At the GGA-PBEsol level, the band of the antisymmetric Al-N stretch of N bonded to three Al and Si (mixed with the Si-C stretch of CH3 bonded to Al and Si; the lower in wavenumber of 2 such; one mode per cell) at the reacting site after the step SiMe3(NMe2) → SiMe3* + NMe2* on bare AlN(10-10) (0.9 nm² cell) (remark: not checked against measurements; the product may have lower forms) shows an infrared intensity per cell for polarization perpendicular to the surface of 1.4 km/mol.
According to GGA-PBEsol, the band of the rock of CH2 bonded to two C (mixed with the rock of CH3 bonded to C; one mode per cell) at the reacting site after the step O-H* + Ru(EtCp)2 → O-Ru(EtCp)* + EtCpH on hydroxylated α-Al2O3(0001) surface with 15.3 bridging OH groups per nm² (supercell cross-section 1.4 nm²) (remark: not checked against measurements; the product may have lower forms; rough, from few k-points) has a sum of the two in-plane components of the infrared intensity per cell of 6.4 km/mol.
According to GGA-PBEsol, the band of the N-H stretch of hydrogen-bonded NH2 bonded to Hf and Si (the lower in wavenumber of 2 such; one mode per cell) at the reacting site before the step N-H* + N-Hf(NH2)3* → (N)2Hf(NH2)2* + NH3 (earlier: HfCl4 binds at N-H and loses Cl as HCl, then NH3 replaces the grafted group's Cl with NH2, releasing HCl (three times)) on β-Si3N4(0001) covered with NH2 (6.0 nm⁻²) and NH (6.0 nm⁻²) (supercell cross-section 1.5 nm²) (remark: not checked against measurements) has an infrared intensity per cell for polarization perpendicular to the surface of 21 km/mol.
According to r²SCAN+rVV10, the band of the torsion of OH bonded to Si (mixed with the bend of OH bonded to In; one mode per cell) at the reacting site before the step In-O-H* + HfCl4 → In-O-HfCl3* + HCl (earlier: InMe3 binds at O-H and loses Me as CH4, then H2O replaces the grafted group's Me with OH, releasing CH4 (twice)) on low-cristobalite SiO2(101) (single-silanol coverage: 4.9 nm⁻²) (supercell cross-section 1.6 nm²) (remark: not checked against measurements; less sure, as it couples to atoms that were held) has an infrared intensity per cell for polarization perpendicular to the surface of 11 km/mol.
At the rev-vdW-DF2 level, the band of the Al-O stretch of O bonded to Al, Ga and In (mixed with the In-O stretch of O bonded to Al, Ga and In; one mode per cell) at the reacting site before the step O-AlMe(OiPr)* + H2O → O-Al(OH)(OiPr)* + CH4 (earlier: AlMe2(OiPr) monomer binds at O-H and loses Me as CH4) on amorphous InGaZnO4 with 6.9 OH per nm² (1.2 nm² cell) (remark: not checked against measurements; one small patch, and a learned potential made the glass) shows an infrared intensity per cell for polarization perpendicular to the surface of 16 km/mol.
According to GGA-PBEsol, the band of the bend of SiH bonded to three Si (2 modes per cell) at the reacting site after the step SiH2Cl2(g) → SiHCl2* + H* (at an adatom and the nearest rest atom (bare Si and bare Si)) on clean Si(111)-2×2 with adatoms (1.5 nm² cell) (remark: not checked against measurements; the product may have lower forms) has an infrared intensity per cell for polarization perpendicular to the surface of 0.0 km/mol.
At the GGA-PBEsol level, the band of the W-Cl stretch of Cl bonded to W (one mode per cell) at the reacting site after the step WCl5 → WCl4* + Cl* on pristine Ir(111) slab (supercell cross-section 1.0 nm²) (remark: not checked against measurements; the product may have lower forms) shows an infrared intensity per cell for polarization perpendicular to the surface of 20 km/mol.
At the GGA-PBEsol level, the band of the rock of CH3 bonded to C (mixed with the twist of CH2 bonded to C and Zn; wag of CH2 bonded to C and Zn; the 4th highest in wavenumber of 4 such; 2 modes per cell) at the reacting site before the step ZnEt* → Zn* + Et* (earlier: ZnEt2 dissociates at its bond to Et) on pristine Ru(0001) slab (supercell cross-section 1.0 nm²) (remark: not checked against measurements) shows an infrared intensity per cell for polarization perpendicular to the surface of 1.4 km/mol.
According to GGA-PBEsol, the band of the bend of OH bonded to two Hf (the 3rd highest in wavenumber of 3 such; 2 modes per cell) at the reacting site after the step N-H* + HfCl4 → N-HfCl3* + HCl on aminated m-HfO2(001) carrying 3.8 μ2-NH2 and 3.8 μ2-OH per nm² (supercell cross-section 1.1 nm²) (remark: not checked against measurements; the product may have lower forms) has an infrared intensity per cell for polarization perpendicular to the surface of 20 km/mol.
According to rev-vdW-DF2, the band of the symmetric C-H stretch of CH3 bonded to Al and Rh (one mode per cell) at the reacting site before the step Cl* + AlMe2* → AlMe2Cl (earlier: AlMe2Cl monomer dissociates at its bond to Cl) on pristine Rh(111) slab (supercell cross-section 1.0 nm²) (remark: not checked against measurements) has an infrared intensity per cell for polarization perpendicular to the surface of 2.4 km/mol.
According to rev-vdW-DF2, the band of the bend of GeH bonded to three Ge (8 modes per cell) at the reacting site after the step S-H* + HfCl4 → S-HfCl3* + HCl on 2×1-reconstructed (100) face of germanium with each row consisting of identically oriented SH–Ge–Ge–H dimers (supercell cross-section 1.3 nm²) (remark: not checked against measurements; the product may have lower forms) has an infrared intensity per cell for polarization perpendicular to the surface of 1.4 km/mol.
According to GGA-PBEsol, the band of the rock of CH3 bonded to In (2 modes per cell) at the reacting site after the step InMe3 → InMe2* + Me* on pristine Mo(110) slab (supercell cross-section 1.1 nm²) (remark: not checked against measurements; the product may have lower forms) has an infrared intensity per cell for polarization perpendicular to the surface of 0.4 km/mol.